Calculated properties

AgBaLiAs2 (No. 119) / r²SCAN / formation energy: -0.83 eV per atom
Nb3PdS6 (No. 182) / r²SCAN / formation energy: -1.14 eV per atom